Simulation summary

With DFT-PBEsol, we obtain for Ba2MgS2I2 (I4/mmm) a lowest optical phonon at the zone centre (negative if imaginary) of 52.04 cm⁻¹.